- LaGaO3 (120)/Au (001) interface: r2SCAN+rVV10 with HSE06 band edges Ec − EF at the interface 2.95 eV
- Ru2Si/CdZnTe2 (001): r2SCAN energy per unit interface area 1.40 J m-2
- R32 Ni3Se2(01-12) on Pnma GeS(001): r2SCAN+rVV10 (remark: this method failed a lab check: work of separation) work per unit area to separate the interface into two free surfaces 0.52 J m-2
- W-terminated W2B (001)/Os (0001) interface: r2SCAN+rVV10 reversible work per unit area to separate the interface into two free surfaces 6.32 J m-2, Wad (capped at 2γ_metal) 6.32 J m-2, θc 43 deg, interface distance d_int 2.23 Å